LAK on r2SCAN geometries gives an O atom (bonded to 2 Ga and 1 Zn; 3.57 Å from the defect) at an O vacancy holding two H (charge +2; as one H on metal and a hydroxyl; the missing O was bonded to 1 Ga and 3 Zn; nearest metals Zn at 1.8 Å, Zn at 1.9 Å, Zn at 2.7 Å, Ga at 3.1 Å and In at 3.4 Å) in amorphous InGaZnO$_{4}$ (a-InGaZnO$_{4}$) (remark: such values missed their lab check; a learned potential made the glass) an oxygen-17 quadrupolar coupling C_Q of 3.51 MHz.

DFT-r2SCAN gives an O atom (bonded to 2 In, 1 Ga and 1 Zn; 2.96 Å from the defect) at an O vacancy (charge 0; the missing O was bonded to 3 In and 1 Zn; nearest metals In at 1.8 Å, In at 2.0 Å, Zn at 2.1 Å, In at 2.6 Å and Ga at 3.3 Å) in a-In–Ga–Zn–O with cation ratio In:Ga:Zn = 2:1:1 (remark: such values missed their lab check; a learned potential made the glass) an oxygen-17 quadrupolar coupling C_Q of -5.81 MHz and an asymmetry η$_{Q}$ of the quadrupole coupling tensor of 0.29.